First-principles data

With DFT (PBEsol), we obtain for polar o-HfO2 with 12.5% of the cations replaced by Bi and 3.12% of the O sites left vacant as compensation (fully relaxed, single Hf28Bi4O62 SQS) (remark: not checked against measurements) a bulk modulus (Voigt–Reuss–Hill average) of 175 GPa and a Hill shear modulus, GH of 82 GPa.